Task: estimate the optB86b-vdW on r²SCAN geometries result for vacancy-mediated Re diffusion in titanium nitride Ti2N in P4_2/mnm (substituting for Ti, as a complex with a vacant Ti site) (remark: not checked against measurements).
Answer: vacancy–solute binding energy, positive for attraction 0.35 eV

Task: estimate the PBEsol on r²SCAN geometries result for vacancy-mediated Ge diffusion in hafnium nitride HfN in Fm-3m (substituting for N, as a complex with a vacant N site) (remark: not checked against measurements; activation energies built on it missed their lab check).
Answer: barrier to long-range 3D migration 3.69 eV and peak energy of the highest impurity–vacancy exchange step, measured from the most strongly bound impurity–vacancy pair 3.69 eV

Task: estimate the rev-vdW-DF2 result for an adatom of F on free-standing monolayer MoS2 (2H) under 2% biaxial tension.
Answer: stable charge state at midgap Fermi level 0.00 e

Task: estimate the r2SCAN meta-GGA result for the O atom (of those within 4 Å) whose 1s level changes most at an O vacancy holding one H (charge +1) in amorphous InGaZnO4 cooled from the melt at 3 K/ps (remark: such values missed their lab check; a learned potential made the glass; some sites include a lasting rearrangement of the glass).
Answer: ¹⁷O C_Q magnitude (mean of 24 sites) 3.72 MHz, unsigned ¹⁷O QCC (C_Q), min. over 24 sites 1.83 MHz, maximum magnitude of the ¹⁷O quadrupolar coupling constant C_Q over 24 sites 6.28 MHz, site-to-site variation in the absolute ¹⁷O quadrupole coupling constant C_Q (1σ, 24 sites) 1.19 MHz and mean magnitude of the ¹⁷O quadrupolar coupling constant C_Q over the 4 sites coordinated by 1 In and 2 Ga 4.80 MHz

Task: estimate the RPBE result for Mo (bcc) sigma-5 (210)[001] symmetric tilt boundary containing Se (1 solute atom per 0.89 nm²) (remark: the same calculation in r2SCAN missed its lab check).
Answer: segregation energy at the most stable site, relative to a substitutional site in bulk Mo (negative = favorable segregation) -1.63 eV

Q: What does spin-polarized r²SCAN+rVV10 on geometries relaxed without spin give for a shorted capacitor of polar (Pca21) Hf0.5Zr0.5O2 (001) on Ti-ended TiN(111) and under RuAl(110) (8 cation planes thick, ordered alloy, rock-salt TiN and CsCl-type RuAl strained to fit the film, abrupt single-domain model, polarization counted from cubic fluorite, at the bottom electrode) (remark: the same calculation in r2SCAN+rVV10 missed its lab check; includes any change in the interface's bonding)?
A: The Φn(P away from electrode) − Φn(P toward electrode) is 0.65 eV.

Task: estimate the rev-vdW-DF2 result for the band of the antisymmetric deformation of CH3 bonded to N (3 modes per cell) at the reacting site after the step SiMe3(NMe2) → SiMe3* + NMe2* on pristine InP(110) (cell area 1.5 nm²) (remark: the product may have lower forms).
Answer: intensity-weighted band center in the harmonic approximation 1441 cm⁻¹

Q: What does r2SCAN meta-GGA give for an excess V atom in non-crystalline W36Si14N50 (starting positions at the largest voids, after relaxation, mean over sites) (remark: not checked against measurements; a learned potential made the glass; the glass settled further at some sites)?
A: The solution energy with bulk vanadium as the reference state is -0.99 eV.

Task: estimate the rev-vdW-DF2 result for substitutional Ti at the Ni site 4.3 Å below the Al-terminated NiAl(100) surface (remark: this method missed its lab check on pure metals; the clean slab may be magnetic).
Answer: E_sub (Ti from Ti(s), Ni to FM Ni(s)) 1.88 eV

Task: estimate the PW6B95-D3(BJ)//ωB97X-D3(BJ) result for the gas-phase oxidative addition Rh(EtCp) + HF → RhH(EtCp)F (remark: the same calculation in ωB97M-V missed its lab check on activation energies).
Answer: enthalpy barrier at 298 K with respect to the free reactants on the triplet potential energy surface 40.2 kJ mol⁻¹

Task: estimate the PBEsol on r²SCAN+rVV10 geometries result for a wurtzite Al0.86B0.14N(0001) thin-film capacitor with its top and bottom Rh(111) electrodes shorted together (single-domain ordered-alloy slab with 8 cation planes, minority cations forming zigzag chains, fcc rhodium strained to fit the slab, atomically abrupt interfaces) (remark: the same calculation in HSE06 missed its lab check).
Answer: electron barrier height for polarization directed away from the interface 3.19 eV, electron injection barrier at the electrode to which the polarization points 2.39 eV, hole SBH at the interface on the tail side of the polarization vector 1.18 eV and hole injection barrier at the electrode to which the polarization points 1.98 eV

Task: estimate the r²SCAN+rVV10 result for parallel bilayer GaSe sliding from the AbbA BccB to the AbbA CaaC configuration (vertical pressure Pz = 8 GPa, site labels in bottom-up order, uppercase anions) (remark: not checked against measurements).
Answer: monolayer 2D elastic constant C12 20.4 N/m

Q: What does RPBE on r²SCAN geometries give for a Fe-on-Al substitution (Fe_Al) in titanium aluminum carbide Ti2AlC in P6_3/mmc (remark: not checked against measurements)?
A: The dissolution energy of Fe with elemental bulk Fe and Al as reference states is 1.87 eV.

Q: What does rev-vdW-DF2//r²SCAN+rVV10 give for the etch step *Ga + *NH2 + HF(g) + H2O(g) → *Ga-F + H2O(g) + NH3(g) (HF turning NH2 into NH3, with H2O as the proton's relay) on GaN(0001) (0.75 ML NH2 + 0.25 ML NH3, occupying all Ga top sites) (1.05 nm² surface cell) (remark: not checked against measurements; the polar slab has an unscreened field)?
A: The energy barrier referenced to an intermediate is 1.49 eV, the ETS − E_separated reactants is 0.21 eV and the reverse reaction barrier with an intermediate as the initial state is 0.71 eV.

Q: What does PBEsol on HSE06 geometries give for Ti at an interstitial site (Ti_i) in gallium arsenide GaAs (charge +1, spin 3/2, about Td symmetry, nucleus: Ga with 4 As at 2.39 to 2.53 Å and 1 Ti at 2.63 Å, 2.63 Å from the atom with the most spin, mean of 4 alike)?
A: The spin-up minus spin-down electron count in the atom's Voronoi cell is 0.061 electrons.

Task: estimate the r2SCAN meta-GGA result for diffusion of interstitial Ni in iridium silicide IrSi in Pnma (b is the shortest and c the longest lattice vector).
Answer: Bader charge on Ni at the saddle point -0.27 e, transition-state nickel magnetic moment 0.33 Bohr magnetons, relaxation volume at the saddle point 11.2 Å^3, d_min(Ni-Si) at the TS 2.11 angstrom and d_min(Ni-Ir) at the TS 2.44 angstrom

Task: estimate the r²SCAN ΔSCF result for the Be–B complex (Be_B–B_N) in hexagonal BN (at the measured lattice, charge +3, atom: B with 3 N at 1.50 to 1.54 Å and 1 Be at 2.00 Å, part of the defect) (remark: such values missed their lab check, which had only other elements; less sure, as charge may have moved towards the hole).
Answer: B 1s core-level shift (CLS) referenced to the ideal bulk crystal 4.67 eV and final-state relaxation contribution to the B 1s BE shift from the perfect-lattice value -0.76 eV

Q: What does harmonic transition-state theory on optB88-vdW//rev-vdW-DF2 give for SiH2I2* scission to SiHI2* + H* over Ni-terminated δ-phase Ni2Si (100) (lattice axes b < a < c) carrying 5.7 preadsorbed CO per nm² (surface cell area 1.05 nm²) (remark: the same calculation in rev-vdW-DF2 missed its lab check on clean surfaces' barriers; the layer rearranges into a higher form than its reference, and a lower one may exist; it may split as it lands; no saddle was found on the path)?
A: The log10 of the rate constant of the forward reaction in s⁻¹ at 200 °C is 12.9, the log10 of the rate constant of the forward reaction in s⁻¹ at 300 °C is 13.0 and the log10 of the rate constant of the forward reaction in s⁻¹ at 400 °C is 13.1.

Task: estimate the r2SCAN meta-GGA result for an O atom (bonded to 3 In and 1 Zn; 3.97 Å from the defect) at interstitial H (charge -1; as a hydroxyl; nearest metals Zn at 2.4 Å, In at 2.7 Å, In at 2.8 Å, In at 2.8 Å and Ga at 3.4 Å) in In-Ga-Zn oxide (amorphous, 4:2:3 metal atomic ratio) (remark: not checked against measurements; a learned potential made the glass; it may ionize in a larger cell; metals trap two of the electrons, and in HSE06 such forms are almost never as stable as charge +1; includes a lasting rearrangement of the glass; without the cell's charged background, about 0.2 eV higher per unit of positive charge; with the core hole its sign may differ).
Answer: initial-state O 1s core-level binding energy shift relative to the O average in the defect-free film 0.23 eV and initial-state O 1s core-level binding energy shift relative to the same atom in the defect-free structure -0.27 eV

Task: estimate the HSE06 on r²SCAN geometries result for an H atom (neighbours In at 1.87 Å (which has 4 O), In at 2.18 Å (5 O), In at 2.19 Å (5 O); nearest O at 2.37 and 2.47 Å) at an O vacancy with one H 2.3 Å away (charge -1; as H on metal; the missing O was bonded to 3 In; the metals nearest to the vacant site are In at 1.3 Å, In at 2.0 Å, In at 2.5 Å, In at 3.7 Å and In at 3.8 Å) in In-Ga-O in the amorphous phase (In:Ga at. ratio 3:1) (remark: such values missed their lab check, which had only other elements; a learned potential made the glass; the structure isn't a minimum in HSE06; it may ionize in a larger cell; metals trap two of the electrons, and in HSE06 such forms are almost never as stable as charge +1).
Answer: ²H C_Q 0.031 MHz and electric-field-gradient (EFG) asymmetry η 0.46

Q: What does optB88-vdW//rev-vdW-DF2 give for SiBrCl2* → SiBrCl* + Cl* on Si-terminated ZrSi2(021) (c < a < b) (remark: the same calculation in rev-vdW-DF2 missed its lab check; the barrier may be too low, as DFT didn't follow the whole path)?
A: The activation energy from the adsorbed reactant is 0.29 eV.

Q: What does HISS give for V_Ga–3H near the a-Al2O3/a-InGaZnO4 interface (2.2 Å deep in a-InGaZnO4, measured from interface 1) (remark: one site in one model; includes a wider rearrangement of the stack; the passivant doesn't stay bonded at the defect; the defect moves or rebonds away from this site; its depth differs with its charge; not checked against measurements)?
A: The passivation energy gain relative to 3 free H atoms (positive = bound), for charge 0 both with and without the added atoms is 13.29 eV.

Task: estimate the HSE06 hybrid DFT result for the N–Cu complex (N_O–Cu_Zn) in zinc oxide ZnO (lowest-energy configuration for each charge state) (remark: not checked against measurements).
Answer: V_rel (q = -1, EF = VBM) 0.5 Å^3, relaxation volume (charge state -1, electron reservoir at the CBM) -2.1 Å^3, strain derivative of the defect formation energy, dE_f/dε, for biaxial tension in the (001) plane, q = -1, EF at the VBM -21 meV/% and dE^f/dε under [100] uniaxial tension, charge state -1, EF = EV -6 meV/%

Q: What does r2SCAN meta-GGA give for an O atom (bonded to 2 Ga and 1 Zn; 2.87 Å from the defect) at an O vacancy holding one H (charge -1; as H on metal; the missing O was bonded to 1 Ga and 3 Zn; nearest metals Ga at 1.8 Å, Zn at 2.1 Å, Zn at 2.2 Å, Zn at 2.8 Å and Zn at 3.2 Å) in Ga-Zn-O in the amorphous phase (Ga:Zn at. ratio 1:2) (remark: not checked against measurements; a learned potential made the glass; metals trap two of the electrons, and in HSE06 such forms are almost never as stable as charge +1; without the cell's charged background, about 0.2 eV higher per unit of positive charge; with the core hole its sign may differ)?
A: The initial-state O 1s core-level binding energy shift relative to the O average in the defect-free film is -0.28 eV and the initial-state O 1s core-level binding energy shift relative to the same atom in the defect-free structure is -0.55 eV.